According to RPBE ΔSCF on r2SCAN+rVV10 geometries, a surface Ta atom (bonded to 5 N, and to C of the adsorbate; 0.7 Å below the adsorbate-free surface's top heavy atom) beside reacted hexafluorobutadiene (split into C4F2 (on N and Ta) and 4 × F (on Ta)) on clean, distorted cubic TaN(100) surface (coverage 0.65 per nm²) (remark: its lab check passed, but had no case like this; the thin slab distorts; the surface is metastable, as it has a lower form; the slab is probably too thin, so it may be 0.4 eV off; its calibration, in a metal, may not carry over; other products may be lower) has a Ta 4f7/2 binding energy (referenced to the Fermi level, calibrated to one measured line) of 23.22 eV.